PtPdGeSi in No. 11 by DFT (PBE) -> average Pd-site bond length (8 nearest neighbors) 2.662 Å
AuPd3Sn4 in No. 12 by DFT (PBE) -> average Pd-site bond length (8 nearest neighbors) 2.796 Å